Computed values

At the PET-OMat-S (machine-learned potential) level, PdCuAl4 (#123) shows a volume of 17.0 Å³/atom.